ZnGeBr6 [R3, No. 146] / PBE+D3(BJ) / formation energy from the elements -0.8 eV atom⁻¹
Sr3HfNb2O9 [Cmmm, No. 65] / DFT-PBEsol / formation energy from the elements -3.1 eV atom⁻¹
Ba4Mg2In2SiGe3 [Fmm2, No. 42] / PET-MAD-S 1.6 (machine-learned potential) / formation energy from the elements -0.6 eV atom⁻¹
Cd3ZnS2Se2 [Cm] / DFT-PBEsol / formation energy from the elements -0.6 eV atom⁻¹
Sn2GeSeTe2 [P3m1, No. 156] / DFT-PBEsol / formation energy from the elements -0.3 eV atom⁻¹
Ag2Mg4Ga2Se7S [Pm, No. 6] / DFT-PBEsol / formation energy from the elements -0.8 eV atom⁻¹
InGa3Al2As4N2 [Cm, No. 8] / WC / formation energy from the elements -0.4 eV atom⁻¹
ZrMoS4 [Pmma, No. 51], 2D sheet, number of layers: 1 / PBE+D3(BJ) / formation energy from the elements -1.0 eV atom⁻¹